{"compound": "a free-standing (011) film of 8 cation layers cut from polar orthorhombic (Pca21) ZrO2", "system": "polar axis c, with 1 × (O replaced by NH) on each face per 38 Å² cell", "method": "HSE06 on r²SCAN+rVV10 geometries", "remark": "not checked against measurements; it may have no barrier to the lower form; sensitive to the arrangement of H; only metastable", "vacuum level offset ΔE_vac (positive polar face minus negative polar face) [eV]": -1.17}